Relaxed structures from a DFT study of these cases:
- Mo(CO)6 adsorbed on a full inhibitor layer of butyltrihydroxysilane (bound by Si(nBu)(OH)3 → SiC4H11O3* + ½ H2; 5.6 per nm²) on bare TiN(100)
- the reaction [C4H11O3Si]* + Mo(CO)6 → [C4H11O3Si]Mo(CO)5* + CO at a full inhibitor layer of butyltrihydroxysilane (bound by Si(nBu)(OH)3 → SiC4H11O3* + ½ H2; 5.6 per nm²) on bare TiN(100)
- the reaction Mo(CO)6 → Mo(CO)5* + CO* at a full inhibitor layer of butyltrihydroxysilane (bound by Si(nBu)(OH)3 → SiC4H11O3* + ½ H2; 5.6 per nm²) on bare TiN(100)
- Mo(CO)6 adsorbed on a full inhibitor layer of butyltrihydroxysilane (bound by Si(nBu)(OH)3 → SiC4H11O3* + ½ H2; 5.6 per nm²), less one molecule per cell, on bare TiN(100)
- the reaction [C4H11O3Si]* + Mo(CO)6 → [C4H11O3Si]Mo(CO)5* + CO at a full inhibitor layer of butyltrihydroxysilane (bound by Si(nBu)(OH)3 → SiC4H11O3* + ½ H2; 5.6 per nm²), less one molecule per cell, on bare TiN(100)
- the reaction Mo(CO)6 → Mo(CO)5* + CO* at a full inhibitor layer of butyltrihydroxysilane (bound by Si(nBu)(OH)3 → SiC4H11O3* + ½ H2; 5.6 per nm²), less one molecule per cell, on bare TiN(100)

They can include metastable forms and reference structures, such as a clean host or a free molecule. Learned potentials proposed many of the starting structures, and made any amorphous part.

A slab (C42H99MoN80O33Si9Ti80), relaxed in r2SCAN+rVV10 with the first 80 atoms held:
344
Lattice="13.3585 0 0 0 13.3585 0 0 0 32.5" pbc="T T F"
N 0 0 6
N 6.679 0 6
Ti 4.676 0.668 6
Ti 11.355 0.668 6
N 2.672 1.336 6
N 9.351 1.336 6
Ti 0.668 2.004 6
Ti 7.347 2.004 6
N 5.343 2.672 6
N 12.023 2.672 6
Ti 3.34 3.34 6
Ti 10.019 3.34 6
N 1.336 4.008 6
N 8.015 4.008 6
Ti 6.011 4.676 6
Ti 12.691 4.676 6
N 4.008 5.343 6
N 10.687 5.343 6
Ti 2.004 6.011 6
Ti 8.683 6.011 6
N 0 6.679 6
N 6.679 6.679 6
Ti 4.676 7.347 6
Ti 11.355 7.347 6
N 2.672 8.015 6
N 9.351 8.015 6
Ti 0.668 8.683 6
Ti 7.347 8.683 6
N 5.343 9.351 6
N 12.023 9.351 6
Ti 3.34 10.019 6
Ti 10.019 10.019 6
N 1.336 10.687 6
N 8.015 10.687 6
Ti 6.011 11.355 6
Ti 12.691 11.355 6
N 4.008 12.023 6
N 10.687 12.023 6
Ti 2.004 12.691 6
Ti 8.683 12.691 6
Ti 0 0 8.112
Ti 6.679 0 8.112
N 4.676 0.668 8.112
N 11.355 0.668 8.112
Ti 2.672 1.336 8.112
Ti 9.351 1.336 8.112
N 0.668 2.004 8.112
N 7.347 2.004 8.112
Ti 5.343 2.672 8.112
Ti 12.023 2.672 8.112
N 3.34 3.34 8.112
N 10.019 3.34 8.112
Ti 1.336 4.008 8.112
Ti 8.015 4.008 8.112
N 6.011 4.676 8.112
N 12.691 4.676 8.112
Ti 4.008 5.343 8.112
Ti 10.687 5.343 8.112
N 2.004 6.011 8.112
N 8.683 6.011 8.112
Ti 0 6.679 8.112
Ti 6.679 6.679 8.112
N 4.676 7.347 8.112
N 11.355 7.347 8.112
Ti 2.672 8.015 8.112
Ti 9.351 8.015 8.112
N 0.668 8.683 8.112
N 7.347 8.683 8.112
Ti 5.343 9.351 8.112
Ti 12.023 9.351 8.112
N 3.34 10.019 8.112
N 10.019 10.019 8.112
Ti 1.336 10.687 8.112
Ti 8.015 10.687 8.112
N 6.011 11.355 8.112
N 12.691 11.355 8.112
Ti 4.008 12.023 8.112
Ti 10.687 12.023 8.112
N 2.004 12.691 8.112
N 8.683 12.691 8.112
N 0.005 0.001 10.237
Ti 4.685 0.676 10.249
Ti 11.367 0.687 10.208
N 9.351 1.334 10.229
Ti 0.673 2.006 10.243
Ti 7.346 2.006 10.224
Ti 3.341 3.34 10.231
Ti 10.013 3.34 10.235
Ti 6.009 4.682 10.241
Ti 12.693 4.662 10.228
N 10.69 5.338 10.243
Ti 1.999 6.014 10.242
Ti 8.685 6.009 10.217
N 6.678 6.68 10.248
Ti 4.67 7.347 10.221
Ti 11.368 7.339 10.222
N 9.356 8.007 10.238
Ti 0.668 8.679 10.227
Ti 7.34 8.678 10.212
N 12.026 9.35 10.235
Ti 3.326 10.03 10.238
Ti 10.018 9.995 10.209
Ti 12.719 11.347 10.225
Ti 6.01 11.358 10.223
N 10.686 12.02 10.229
Ti 2.013 12.697 10.229
Ti 8.655 12.699 10.221
N 6.676 0.003 10.264
N 2.677 1.338 10.274
N 5.345 2.678 10.254
N 12.022 2.672 10.267
N 1.338 4.008 10.25
N 8.013 4.01 10.264
N 4.005 5.346 10.269
N 0.002 6.674 10.268
N 2.67 8.019 10.25
N 5.334 9.356 10.253
N 1.34 10.689 10.268
N 8.016 10.683 10.254
N 4.011 12.029 10.254
N 7.348 8.684 12.246
Ti 10.677 12.015 12.194
Ti 13.355 -0.001 12.308
N 11.35 0.634 12.279
N 4.686 0.69 12.346
Ti 9.352 1.322 12.284
N 0.66 2.009 12.339
N 7.359 2 12.286
Ti 5.348 2.684 12.342
N 3.347 3.334 12.293
N 10.004 3.336 12.331
Ti 1.331 4.007 12.335
N 6.008 4.709 12.332
N 12.693 4.652 12.293
Ti 10.686 5.326 12.322
N 1.991 6.026 12.33
N 8.689 6.007 12.285
Ti 6.692 6.716 12.328
N 11.356 7.346 12.307
N 4.678 7.35 12.287
Ti 2.661 8.026 12.335
N 0.668 8.677 12.299
Ti 12.021 9.359 12.309
N 3.321 10.044 12.327
N 10.022 10.033 12.309
Ti 8.012 10.651 12.303
N 6.035 11.348 12.287
N 12.667 11.365 12.322
Ti 4.033 12.045 12.342
N 2.013 12.683 12.296
N 8.699 12.666 12.329
Ti 6.723 0 12.448
Ti 2.674 1.335 12.443
Ti 12.005 2.647 12.426
Ti 8.019 4.023 12.418
Ti 4.014 5.363 12.43
Ti 13.348 6.679 12.431
Ti 9.402 8.008 12.354
Ti 5.305 9.36 12.39
Ti 1.326 10.702 12.426
O 9.348 8.048 14.305
O 5.182 9.394 14.342
O 0.146 0.047 14.425
O 6.762 0.001 14.397
O 2.535 1.212 14.417
O 9.436 1.168 14.445
O 11.78 2.427 14.395
O 7.882 3.991 14.393
O 1.513 4.085 14.438
O 3.857 5.327 14.394
O 10.84 5.347 14.429
O 13.181 6.588 14.408
O 6.882 7.172 14.437
O 2.863 8.136 14.446
O 12.113 9.383 14.422
O 1.086 10.684 14.437
O 4.371 12.132 14.441
O 5.494 2.89 14.461
O 7.616 9.903 14.706
H 6.623 9.985 14.679
H 8.578 0.819 14.76
H 10.459 4.565 14.941
H 12.937 12.752 14.906
H 5.157 2.091 15
H 1.103 3.321 14.973
H 2.464 7.377 14.998
H 11.738 8.601 14.96
H 3.888 11.43 14.997
H 6.604 6.424 15.052
Si 7.951 8.305 15.052
H 12.977 2.323 15.237
H 8.978 3.678 15.208
H 5.075 5.316 15.216
H 10.324 7.698 15.248
H 2.312 10.502 15.249
H 3.777 1.009 15.255
Si 2.616 4.926 15.346
H 0.987 6.425 15.251
Si 3.971 9.005 15.321
Si 13.192 10.233 15.331
Si 5.506 12.97 15.326
Si 1.269 0.856 15.351
Si 10.533 2.064 15.352
Si 6.601 3.75 15.351
Si 11.934 6.181 15.356
O 5.946 5.203 15.743
O 4.657 0.959 15.767
O 0.492 2.245 15.77
O 9.819 3.465 15.779
O 1.852 6.311 15.799
O 11.168 7.55 15.832
O 3.186 10.384 15.767
H 11.343 11.434 15.788
O 12.292 11.589 15.754
H 11.523 0.216 16.602
H 7.462 1.856 16.604
H 3.424 2.997 16.594
H 12.662 4.216 16.611
H 4.956 7.188 16.64
H 0.681 8.354 16.603
H 6.351 11.063 16.594
H 2.149 12.322 16.611
C 11.073 1.174 16.875
C 7.096 2.85 16.899
C 3.134 4.018 16.873
C 12.399 5.246 16.879
C 8.108 7.965 16.871
C 4.551 8.179 16.872
C 0.357 9.366 16.878
C 6.051 12.082 16.863
C 1.797 13.323 16.883
H 8.762 7.086 16.96
H 2.704 0.49 17.211
H 4.066 4.496 17.198
H 5.418 8.781 17.183
H 1.277 9.869 17.2
H 6.989 12.572 17.166
H 11.905 1.764 17.276
H 7.987 3.378 17.26
H 13.327 5.686 17.261
H 7.147 7.642 17.28
H 9.671 9.383 17.353
H 9.185 0.385 17.62
H 10.395 4.858 17.622
H 8.052 10.004 17.601
C 8.673 9.108 17.717
H 5.228 2.156 17.76
H 1.218 3.513 17.758
H 2.685 7.538 17.77
H 11.824 8.798 17.783
H 4.174 11.511 17.774
H 13.281 12.702 17.791
C 10.04 0.971 17.984
C 11.348 5.247 17.994
C 5.082 12.059 18.047
C 6.123 2.699 18.07
C 2.16 3.981 18.056
C 3.587 8.087 18.056
C 12.756 9.294 18.071
C 0.835 13.235 18.072
H 9.632 1.941 18.284
H 11.158 6.278 18.316
H 3.258 9.094 18.341
H 4.76 13.081 18.28
H 0.522 0.885 18.368
H 5.789 3.688 18.398
H 1.913 5.006 18.36
H 12.491 10.309 18.396
H 12.064 3.41 18.849
H 7.129 0.992 18.884
H 3.016 2.217 18.926
H 0.327 7.54 18.874
H 1.814 11.537 18.944
H 10.971 12.628 18.906
H 4.537 6.394 18.978
H 6.052 10.425 19.06
C 10.642 0.274 19.2
C 6.774 1.967 19.237
C 2.734 3.227 19.25
C 11.793 4.416 19.192
O 7.46 5.509 19.208
C 0.034 8.535 19.232
C 8.763 8.754 19.197
C 4.223 7.407 19.265
H 9.417 7.881 19.317
C 5.692 11.435 19.298
C 1.481 12.534 19.261
H 11.552 0.81 19.495
H 7.675 2.512 19.548
H 5.14 7.946 19.536
H 7.77 8.439 19.543
H 0.967 9.037 19.512
H 2.393 13.076 19.539
H 3.665 3.709 19.567
H 12.71 4.847 19.609
H 6.58 12.012 19.584
H 10.226 10.273 19.692
H 9.826 3.83 19.883
C 9.257 9.914 20.048
H 8.556 10.749 19.999
H 0.844 2.642 20.139
H 8.764 13.044 20.115
H 4.955 1.22 20.151
H 2.378 6.782 20.218
H 11.565 7.883 20.199
H 3.862 10.74 20.229
H 13.018 11.852 20.225
C 10.726 4.318 20.27
C 7.359 5.61 20.341
C 9.695 0.189 20.387
C 5.857 1.769 20.433
C 1.776 3.136 20.428
C 3.284 7.342 20.462
C 12.497 8.394 20.452
C 4.722 11.371 20.469
C 0.567 12.41 20.471
H 10.438 5.315 20.613
H 4.34 12.364 20.715
H 0.26 0.036 20.835
H 9.436 1.185 20.752
H 5.533 2.728 20.842
H 1.52 4.129 20.806
H 2.98 8.344 20.775
H 12.234 9.37 20.868
H 11.069 3.749 21.137
H 9.375 9.635 21.097
H 6.353 1.212 21.231
H 12.986 7.819 21.241
H 10.142 12.993 21.215
H 2.214 2.572 21.255
H 3.749 6.857 21.321
H 1.064 11.892 21.294
H 5.196 10.964 21.361
C 6.411 7.643 22.242
O 5.988 8.701 22.181
C 5.347 4.926 22.416
Mo 7.222 5.766 22.392
O 4.302 4.469 22.478
C 9.067 6.662 22.49
C 8.069 3.9 22.559
O 10.074 7.192 22.586
O 8.535 2.863 22.661
C 7.122 5.89 24.437
O 7.068 5.956 25.575

A slab (C36H99N80O27Si9Ti80), relaxed in r2SCAN+rVV10 with the first 80 atoms held:
331
Lattice="13.3585 0 0 0 13.3585 0 0 0 30" pbc="T T F"
N 0 0 6
N 6.679 0 6
Ti 4.676 0.668 6
Ti 11.355 0.668 6
N 2.672 1.336 6
N 9.351 1.336 6
Ti 0.668 2.004 6
Ti 7.347 2.004 6
N 5.343 2.672 6
N 12.023 2.672 6
Ti 3.34 3.34 6
Ti 10.019 3.34 6
N 1.336 4.008 6
N 8.015 4.008 6
Ti 6.011 4.676 6
Ti 12.691 4.676 6
N 4.008 5.343 6
N 10.687 5.343 6
Ti 2.004 6.011 6
Ti 8.683 6.011 6
N 0 6.679 6
N 6.679 6.679 6
Ti 4.676 7.347 6
Ti 11.355 7.347 6
N 2.672 8.015 6
N 9.351 8.015 6
Ti 0.668 8.683 6
Ti 7.347 8.683 6
N 5.343 9.351 6
N 12.023 9.351 6
Ti 3.34 10.019 6
Ti 10.019 10.019 6
N 1.336 10.687 6
N 8.015 10.687 6
Ti 6.011 11.355 6
Ti 12.691 11.355 6
N 4.008 12.023 6
N 10.687 12.023 6
Ti 2.004 12.691 6
Ti 8.683 12.691 6
Ti 0 0 8.112
Ti 6.679 0 8.112
N 4.676 0.668 8.112
N 11.355 0.668 8.112
Ti 2.672 1.336 8.112
Ti 9.351 1.336 8.112
N 0.668 2.004 8.112
N 7.347 2.004 8.112
Ti 5.343 2.672 8.112
Ti 12.023 2.672 8.112
N 3.34 3.34 8.112
N 10.019 3.34 8.112
Ti 1.336 4.008 8.112
Ti 8.015 4.008 8.112
N 6.011 4.676 8.112
N 12.691 4.676 8.112
Ti 4.008 5.343 8.112
Ti 10.687 5.343 8.112
N 2.004 6.011 8.112
N 8.683 6.011 8.112
Ti 0 6.679 8.112
Ti 6.679 6.679 8.112
N 4.676 7.347 8.112
N 11.355 7.347 8.112
Ti 2.672 8.015 8.112
Ti 9.351 8.015 8.112
N 0.668 8.683 8.112
N 7.347 8.683 8.112
Ti 5.343 9.351 8.112
Ti 12.023 9.351 8.112
N 3.34 10.019 8.112
N 10.019 10.019 8.112
Ti 1.336 10.687 8.112
Ti 8.015 10.687 8.112
N 6.011 11.355 8.112
N 12.691 11.355 8.112
Ti 4.008 12.023 8.112
Ti 10.687 12.023 8.112
N 2.004 12.691 8.112
N 8.683 12.691 8.112
N 0.007 0 10.241
Ti 4.682 0.672 10.244
Ti 11.371 0.687 10.207
N 9.353 1.339 10.224
Ti 0.671 2.004 10.245
Ti 7.342 2.005 10.216
N 5.342 2.678 10.246
Ti 3.338 3.336 10.226
Ti 10.012 3.34 10.235
N 1.336 4.008 10.248
Ti 6.008 4.687 10.243
Ti 12.691 4.663 10.227
N 10.687 5.341 10.241
Ti 2.001 6.016 10.242
Ti 8.684 6.016 10.221
N 6.678 6.678 10.25
Ti 11.36 7.345 10.235
Ti 4.675 7.352 10.224
Ti 0.666 8.682 10.228
Ti 7.336 8.668 10.22
N 12.029 9.35 10.239
Ti 3.332 10.026 10.244
Ti 10.031 9.986 10.205
N 8.018 10.685 10.23
Ti 12.722 11.349 10.228
Ti 5.996 11.358 10.212
N 10.69 12.02 10.23
Ti 2.014 12.693 10.231
Ti 8.662 12.714 10.207
N 6.675 0.002 10.257
N 2.675 1.335 10.273
N 12.022 2.673 10.268
N 8.012 4.011 10.263
N 4.005 5.346 10.268
N -0.001 6.676 10.269
N 2.671 8.018 10.251
N 9.351 8.01 10.256
N 5.339 9.355 10.262
N 1.344 10.687 10.272
N 4.008 12.027 10.254
Ti 8.024 10.687 12.207
Ti 10.684 12.017 12.198
Ti -0.001 0 12.317
N 11.351 0.635 12.279
N 4.685 0.681 12.343
Ti 9.349 1.319 12.279
N 0.658 2.008 12.343
N 7.356 1.994 12.273
Ti 5.342 2.674 12.328
N 3.343 3.33 12.286
N 10.002 3.337 12.33
Ti 1.326 4.004 12.33
N 6.002 4.698 12.333
N 12.689 4.652 12.288
Ti 10.68 5.332 12.316
N 1.991 6.026 12.328
N 8.684 6.002 12.282
Ti 6.685 6.701 12.342
N 4.682 7.347 12.286
N 11.346 7.354 12.321
Ti 2.67 8.029 12.335
N 0.672 8.676 12.297
N 7.346 8.71 12.305
Ti 12.02 9.362 12.32
N 3.333 10.039 12.331
N 10.016 10.035 12.317
N 6.043 11.348 12.28
N 12.675 11.368 12.325
Ti 4.035 12.034 12.344
N 2.017 12.68 12.299
N 8.701 12.67 12.314
Ti 6.718 0.001 12.437
Ti 2.675 1.332 12.442
Ti 12 2.645 12.428
Ti 8.013 4.013 12.41
Ti 4.008 5.354 12.422
Ti 13.357 6.68 12.427
Ti 9.364 8.028 12.412
Ti 5.348 9.363 12.44
Ti 1.332 10.701 12.439
O 0.161 0.05 14.443
O 2.545 1.215 14.424
O 9.41 1.18 14.425
O 11.767 2.412 14.407
O 5.481 2.794 14.423
O 7.856 3.939 14.39
O 1.493 4.087 14.423
O 3.842 5.3 14.395
O 10.837 5.346 14.407
O 13.199 6.57 14.398
O 6.853 6.91 14.449
O 9.241 7.978 14.35
O 2.861 8.118 14.441
O 5.202 9.348 14.367
O 12.157 9.448 14.407
O 1.138 10.667 14.443
O 6.764 13.333 14.384
O 4.381 12.088 14.454
H 8.572 0.787 14.743
H 10.458 4.563 14.915
H 11.753 8.661 14.938
H 5.135 1.997 14.962
H 1.077 3.324 14.96
H 6.486 6.135 14.992
H 2.453 7.363 14.985
H 3.913 11.386 15.011
H 12.997 12.731 14.952
H 12.962 2.333 15.242
H 8.957 3.663 15.191
H 5.003 5.154 15.21
H 10.33 7.736 15.159
H 6.559 9.429 15.203
H 3.785 0.955 15.265
Si 10.507 2.053 15.35
Si 6.584 3.621 15.337
Si 2.591 4.916 15.344
Si 11.932 6.192 15.327
H 0.975 6.418 15.264
Si 7.969 7.779 15.337
Si 3.983 8.948 15.342
H 2.351 10.461 15.293
Si 5.528 12.922 15.333
Si 1.277 0.878 15.358
Si 13.246 10.234 15.355
O 11.201 7.602 15.723
O 7.378 9.237 15.731
O 4.663 0.904 15.776
O 0.488 2.265 15.765
O 9.801 3.462 15.766
O 5.871 5.031 15.762
O 1.836 6.297 15.817
O 3.208 10.323 15.825
O 12.396 11.597 15.843
H 8.845 5.835 16.482
H 4.848 7.021 16.542
H 10.995 0.048 16.63
H 7.33 1.666 16.584
H 3.347 2.965 16.613
H 6.496 11.077 16.607
H 13.053 4.494 16.722
H 0.951 8.467 16.683
C 8.515 6.822 16.837
C 4.551 8.031 16.843
H 12.493 11.83 16.772
H 1.962 12.325 16.768
C 1.799 0.038 16.936
C 10.988 1.116 16.874
C 7.076 2.696 16.871
C 3.108 4.004 16.867
C 12.233 5.204 16.864
C 0.216 9.251 16.891
C 6.121 12.071 16.865
H 11.33 4.59 16.962
H 2.804 0.432 17.136
H 12.026 1.393 17.086
H 5.488 8.518 17.141
H 12.631 8.721 17.065
H 8.024 3.141 17.19
H 4.067 4.449 17.154
H 9.434 7.316 17.171
H 7.022 12.625 17.168
H 5.184 2.193 17.804
H 6.669 6.163 17.771
H 2.671 7.49 17.775
H 4.234 11.483 17.756
H 1.245 3.525 17.866
H 9.149 0.941 18.014
C 10.154 1.354 18.138
C 6.125 2.676 18.071
C 2.176 4.059 18.08
C 7.605 6.651 18.052
C 3.621 7.955 18.057
H 1.616 10.357 18.121
C 5.161 11.984 18.054
H 13.348 13.114 18.126
C 0.958 0.267 18.197
C 12.409 5.978 18.171
H 0.047 6.427 18.213
H 11.697 6.811 18.209
C 0.591 9.98 18.186
H 0.71 1.331 18.29
H 10.021 2.431 18.296
H 1.895 5.098 18.285
H 13.309 10.86 18.347
H 5.879 3.706 18.354
H 7.335 7.637 18.449
H 3.384 8.967 18.405
H 4.873 12.992 18.376
H 8.551 4.851 18.741
H 4.498 6.157 18.824
H 6.055 10.227 18.903
H 7.025 0.945 18.963
H 3.143 2.431 19.076
C 8.283 5.834 19.149
C 4.247 7.158 19.196
C 5.772 11.234 19.234
H 10.962 13.033 19.212
C 6.741 1.96 19.268
C 2.834 3.454 19.314
H 12.876 4.241 19.343
H 11.177 4.667 19.336
H 1.078 8.19 19.25
H 1.989 12.123 19.336
C 10.806 0.75 19.375
C 12.188 5.09 19.391
H 9.232 6.313 19.418
H 12.772 8.686 19.421
C 0.44 9.065 19.398
H 11.804 1.186 19.49
H 7.675 2.462 19.544
H 3.76 4 19.525
H 5.201 7.619 19.473
H 6.706 11.727 19.532
C 1.661 13.158 19.468
H 2.579 0.384 19.598
H 6.476 5.172 20.15
H 3.903 10.633 20.146
H 4.904 1.342 20.241
H 2.408 6.563 20.178
H 1.016 2.92 20.362
C 7.423 5.66 20.393
C 3.361 7.038 20.426
C 4.83 11.141 20.426
C 5.825 1.879 20.481
H 9.024 0.491 20.589
C 1.951 3.451 20.551
H 13.227 12.703 20.596
C 10.007 0.963 20.652
C 12.364 5.83 20.709
C 0.767 9.719 20.73
H 1.78 10.129 20.738
C 0.796 13.268 20.714
H 9.851 2.028 20.84
H 5.543 2.874 20.834
H 0.003 6.271 20.783
H 7.185 6.627 20.844
H 11.641 6.645 20.8
H 4.559 12.135 20.793
H 0.52 0.945 20.92
H 1.693 4.466 20.857
H 3.139 8.02 20.85
H 0.08 10.538 20.948
H 7.925 5.053 21.15
H 3.837 6.437 21.204
H 6.309 1.355 21.308
H 5.275 10.587 21.255
H 2.446 2.963 21.393
H 10.524 0.545 21.519
H 0.695 8.998 21.547
H 12.229 5.167 21.565
H 1.312 12.879 21.594
